Within LAK on r2SCAN geometries, an O atom (bonded to 1 Ga and 2 Zn at 1.82 to 1.94 Å) in InGaZnO4 in a low-density amorphous state at 5.53 g/cm³ (quenched sample no. 6, free of defects) (remark: such values missed their lab check; a learned potential made the glass) is found to have a ¹⁷O QCC (C_Q) of 4.28 MHz.